DFT results

In2BiTe (Cmcm), (110) surface, 9.1 Å film; r²SCAN+SOC; density of states within about 0.2 eV of the Fermi level 0.314 states/eV per atom
Ta3B4 (Immm), V substituting for Ta (12-fold site), 1 in 15; DFT (r2SCAN); substitution energy 0.2 eV
BaPdO3 (P63mc), (10-10) surface, 19.6 Å film; TM; ionization energy 3.7 eV
Al5 N1 P4 (#82); hybrid DFT (HSE06); calculated widest gap near the Fermi level 2.211 eV; calculated gap between filled and empty levels 2.211 eV
Gd1 Pt1 Si1, (110) surface slab, t ≈ 7 Å, outermost Pt atoms replaced with Pd; HSEsol; calculated band gap 0.0 eV
U4Re7Si6 (Im-3m), neutral Si vacancy, 34-atom cell, from the pure elements; PBEsol+SOC (remark: doubtful: it includes the strain energy of another functional's geometry); formation energy 4.1 eV
Sc1 Zn2 (#194), (10-10)-oriented surface, film 4.5 angstroms in thickness; optPBE-vdW (remark: doubtful: it includes the strain energy of another functional's geometry); surface energy 1.3 J/m2
C1 Mo1 S1 (#36); DFT-PBEsol; density of states within about 0.4 eV of the Fermi level 0.222 states/eV per atom
Ir3 Sc2 Y1 (#123), (1 1 0)-oriented surface, film 9.1 angstroms in thickness; DFT (r2SCAN); surface energy 1.8 J/m2
Au1 Co2 Hf2 (#127), (1 0 0)-oriented surface, film 3.5 angstroms in thickness; DFT (r2SCAN); surface energy 1.9 J/m2
Ge4 Sn3 (#8), neutral germanium monovacancy (site 3 of 8), Ge-rich case, periodic cell with 42 atoms; hybrid DFT (HSE06) (remark: doubtful: it includes the strain energy of another functional's geometry); formation energy 2.2 eV
Ca2Zn3 (Immm), (100) surface, 8.8 Å film; DFT (r2SCAN); work function 3.1 eV